DFT results

crystal & system & method & remark & magnitude of the electrostatic potential step across a lone H-MoSTe layer on this lattice [V] \\
\hline
bilayer of H-MoSTe (S-Mo-Te from the bottom) sliding from AbA BaB to AbA CbC stacking & stacking written from the bottom layer up, anion sites capitalized & r2SCAN+rVV10 & not checked against measurements & 1.521 \\